## tetragonal FeReV$_6$(114) surface (space group I4/mmm, tetragonal)
r2SCAN meta-GGA results
γ$_{surf}$: 2.90 J m-2

## orthorhombic Al$_2$CS (space group Pna2$_1$, orthorhombic)
r2SCAN meta-GGA results
elastic shear modulus: 73 GPa
Young's modulus E: 183 GPa